Compound & Space group & Functional & Mean distance from the Tl site to its 6 nearest neighbours [Å] \\
\hline
AuTlMn$_3$O$_8$ & Cm & PBEsol & 2.337 \\